Simulation summary

crystal & space group & method & compression modulus [GPa] & experiment \\
\hline
MoHfN$_{2}$ & P3m1, #156 & MACE-MPA-0 (machine-learned potential) & 317 & - \\
Ge$_{2}$SSe & R$\bar{3}$m, #166 & PET-OMat-S (machine-learned potential) & 58 & - \\
Ga$_{3}$In$_{2}$P$_{5}$ & C2, #5 & SevenNet-l3i5 (machine-learned potential) & 63 & - \\
BiZn$_{2}$Br & R3m, #160 & LDA & 36 & - \\
Sn$_{2}$Si$_{3}$Ge$_{5}$ & R3m, #160 & PET-OMat-S (machine-learned potential) & 58 & - \\
VTiNb$_{2}$O$_{8}$ & Pmmm, #47 & PET-OMat-S (machine-learned potential) & 200 & - \\
Ni$_{2}$CoRuSi$_{8}$ & Cm, #8 & SevenNet-0 (machine-learned potential) & 148 & - \\
Tl2Ga2S3Se & Pm & PET-MAD-S 1.6 (machine-learned potential) & 27 & - \\
L10 PtNi & P4/mmm, #123 & EAM (force field) & 215 & - \\
Li$_{2}$Na$_{2}$OI$_{2}$ & I4/mmm, #139 & SevenNet-0 (machine-learned potential) & 21 & - \\
ZnSiO$_{3}$ & Cm, #8 & SevenNet-l3i5 (machine-learned potential) & 68 & ZnSiO3 (clinopyroxene P21/c): bulk modulus 68 GPa (high-pressure phase) \\
SnSi5 & P3m1 & PBE & 73 & - \\